Calculated properties

DFT (r2SCAN) gives a Co interstitial in 4H-silicon carbide [#186] (most stable configuration of each charge state) (remark: not checked against measurements) a relaxation volume (charge -1, Fermi level at the valence band top) of 8.1 Å³, a relaxation volume (charge -1, Fermi level at the conduction band bottom) of 7.8 Å³, a slope of the formation energy with tensile biaxial strain in the (001) plane (charge -1, Fermi level at the valence band top) of -172 meV/% and a slope of the formation energy with tensile strain under uniaxial stress along [100] (charge -1, Fermi level at the valence band top) of -69 meV/%.